Simulation summary

HfZr4Se10 (I4/m) by PBEsol (remark: doubtful) → N(E) within ~0.4 eV of EF 0.434 states/eV per atom